Simulation summary

- (100)-oriented CsO$_4$OsRb surface [I$\bar{4}$, #82], film 13.2 angstroms in thickness: HSEsol+SOC theoretical bandgap energy 2.35 eV
- ordered Al$_{1.25}$Ga$_{0.75}$NP [P1, #1]: r2SCAN0 theoretical bandgap energy 1.98 eV
- (100)-oriented FeScSi surface [P4/nmm, #129], film 5.8 angstroms in thickness: hybrid DFT (HSE06) theoretical bandgap energy 0.00 eV
- BiSbSe2Te [R3m], sheet, 2 layers: DFT (LDA) theoretical bandgap energy 0.57 eV [experimental value: bulk BiSbSe2Te (phase not stated): band gap = 0.3 eV (single crystal, approximate, bulk gap of topological insulator)]
- (100)-oriented CuIn$_5$ surface [I4/mcm, #140], film 10.4 angstroms in thickness: GAM theoretical bandgap energy 0.00 eV
- CaScSe$_2$ [P4/mmm, #123]: hybrid DFT (HSE06) theoretical bandgap energy 0.00 eV
- (10$\bar{1}$1)-oriented Cu$_2$MgZn$_4$ surface [R$\bar{3}$m, #166], film 10.8 angstroms in thickness: HISS theoretical bandgap energy 0.00 eV
- YMoN3 [Pmc21]: hybrid DFT (HSE06) theoretical bandgap energy 1.97 eV
- Al$_5$CuIr$_4$ [P4/mmm, #123]: HISS theoretical bandgap energy 0.00 eV
- (10$\bar{1}$0)-oriented AgCu$_2$Sb$_2$Sr surface [P$\bar{3}$m1, #164], film 11.4 angstroms in thickness: HISS theoretical bandgap energy 0.00 eV
- ordered WS$_{1.5}$Se$_{0.5}$ [Cm, #8], freestanding sheet, 1L: HSE06@PBE theoretical bandgap energy 2.31 eV
- Ba$_2$CuZn [P6$_3$/mmc, #194]: hybrid DFT (HSE06) theoretical bandgap energy 0.00 eV